Simulation summary

Crystal & System & Method & Remark & C_Q (e²qQ/h) of ¹⁷O [MHz] \\
\hline
InGaZnO₄ (amorphous) & O atom (bonded to 3 In and 1 Zn; 2.62 Å from the defect) at an O vacancy (charge 0; the missing O was bonded to 3 In and 1 Zn; nearest metals In at 1.5 Å, In at 2.0 Å, In at 2.4 Å, Zn at 2.5 Å and Zn at 3.1 Å) & LAK on r2SCAN geometries & such values missed their lab check; a learned potential made the glass & 2.98 \\